Simulation summary

compound & symmetry & case & method & remark & result \\
\hline
Zr₂PbCaO₆ & P1 & (001) slab & DFT (r2SCAN) & may be polar & surface energy 1.09 J/m² \\
ScRh2Sn2 & P4/nmm & - & r2SCAN, from the Fermi surface & - & mean plasma frequency 3.87 eV \\
Ti₆C₃O₂ & C2/m & (101̄) slab & DFT (r2SCAN) & - & work function 3.17 eV \\
V₂Cs₄O₇ & C2/m & - & r2SCAN+U & - & net moment 0.00 μB per atom \\